DFT results

With rev-vdW-DF2, we obtain for a stack of two identically oriented MoS₂ monolayers gliding from the AbA BcB to the AbA CaC arrangement (2 GPa out-of-plane compression, bottom-to-top site notation, anions capitalized) (remark: not checked against measurements) an ideal interlayer shear strength of 900 MPa.